First-principles data

1. rhombohedral Ag6NiF12 [R-3]: r²SCAN volumetric mass density 5.80 g/cm³, ΔE vs. competing phases 6 meV atom⁻¹, cohesive energy per atom 3.13 eV atom⁻¹, D(E_F) 0.38 per eV per atom